DFT results

* BaPbO2 [Pma2]: GGA-PBEsol lattice constant a 5.171 Å, lattice constant b 5.569 Å, lattice constant c 5.428 Å, density 8.001 g/cm³, mean distance to the nearest neighbour 2.321 Å